Calculated properties

Sr<sub>2</sub>PtInGaAs<sub>3</sub> (P3m1), (10-11) surface plane by r²SCAN => E<sub>surf</sub> 0.80 J m-2